Calculated properties

At the DFT (PBE) level, CrN₂Zr (space group P-6m2) shows a lowest optical phonon at the zone centre (negative if imaginary) of -125.7 cm⁻¹.
According to PET-OMat-S (machine-learned potential), Co₄NbTa (space group P-6m2) ((0001) biaxial strain, ε = -1%) has an energy relative to the unstrained cell of 3.395 meV/atom and a mean in-plane stress, positive in tension of -4.362 GPa.
At the rVV10 level, Bi₃GeInSe₇ (space group P3m1) shows a volume of 28 Å³/atom.
According to DFT (r2SCAN), bcc Ta has a bulk modulus of 200 GPa. In the lab, Ta (Im-3m) shows a bulk modulus of 191 GPa (bcc).
At the DFT (LDA) level, CoFe₃NiPd (space group P4mm) shows a magnetic moment of 1.8 μB/atom.
According to DFT (PBE), an atomically thin sheet of MoTe₄W (remark: doubtful) has a formation energy of -0.2 eV/atom.
At the PET-OMat-S (machine-learned potential) level, In₃P₂Sb (space group P3m1) shows an elastic constant C44 of 21.80 GPa.
According to HSE06@PBE, Al₂SSe (space group R3m) has a calculated smallest direct gap of 3.267 eV.
At the PET-MAD-S 1.6 (machine-learned potential) level, C₃HfTa₂ (space group Cmmm) shows a bulk modulus of 246 GPa.
According to hybrid DFT (HSE06), ilmenite-type MnNiO₃ (space group R-3) (+4.5% uniaxial deformation along [1-100]) (remark: not the ground state) has a magnetic moment of 1.0 μB/atom. Measurements on unstrained MnNiO3 (ilmenite, R-3) find a saturation moment per atom of 0.14 μB (approximate, per formula unit).
According to SevenNet-0+D3(BJ) (machine-learned potential), KLiO₆Ta₂ (space group R3) has a lowest optical phonon at the zone centre (negative if imaginary) of 69.46 cm⁻¹.
According to DFT (PBE), MnPbS₂ (space group C2/m) has a formation energy of -0.5 eV/atom.
At the DFT (PBE) level, Co₂FeMn (space group P4mm) (remark: doubtful) shows a density of states within about 0.2 eV of the Fermi level of 1.361 states/eV per atom, a mean Fermi velocity of 2.496 10⁵ m/s, a spin polarisation near the Fermi level of -20.63 %, a largest spin moment on one atom of 2.047 μB, a Drude plasma energy (mean over directions) of 5.256 eV and a Drude plasma energy (in the basal plane) of 5.590 eV.
According to DFT (LDA), Co₂MnPd (space group Pmm2) (lattice fixed to that of MnCo₂Ni) has a magnetic moment of 0.9 μB/atom.
According to RPBE, GeSi2N4 (space group Pm) (-3% biaxial strain in the (100) plane) (remark: doubtful) has a hole mass (harmonic mean over directions) of 8.899 m_e.
According to DFT (PBE), O₃Pb₂ (space group P2₁/c) (+1.2% uniaxial deformation along [100]) has a calculated smallest direct gap of 1.231 eV.
At the DFT (r2SCAN) level, Cd3MnTe4 (space group Pmm2) shows a lattice constant a of 4.595 Å, a lattice constant b of 9.197 Å, a lattice constant c of 6.488 Å, a density of 5.466 g/cm³, a mean distance to the nearest neighbour of 2.787 Å and a shortest distance from Te to its first shell of neighbours of 2.741 Å.
At the DFT (PBE) level, Mg₃O₄Zn (space group Cmmm) ((001) biaxial strain, ε = -1.2%) shows a volume of 10 Å³/atom.
At the DFT (r2SCAN) level, C₂NbSb (space group P6₃mc) (remark: doubtful: it includes the strain energy of another functional's geometry) shows a formation energy of 0.6 eV/atom.
According to DFT (PBE), Mg2HfGeO6 (space group R3) (+1.5% biaxial strain in the (0001) plane) has a volume of 11 Å³/atom.
According to HSE03, wurtzite MgTe ((11-20) biaxial strain, ε = +1%) has a calculated band gap of 3.0 eV. Measurements on unstrained MgTe (β, wurtzite, P63mc) find a band gap of 3.49 eV (direct).
According to PET-MAD-S 1.6 (machine-learned potential), Br₂ClRb (space group P4/mmm) has an elastic constant C11 of 17.90 GPa, an elastic constant C12 of 9.96 GPa, an elastic constant C13 of 0.85 GPa, an elastic constant C33 of 52.13 GPa and an elastic constant C44 of -1.70 GPa.
At the DFT (LDA) level, BCoNi (space group Fmmm) (at 8 GPa) shows a magnetic moment of 0.2 μB/atom.
At the rSCAN level, Hf (space group Fm-3m) shows a density of states within about 0.2 eV of the Fermi level of 1.405 states/eV per atom and a mean Fermi velocity of 4.592 10⁵ m/s.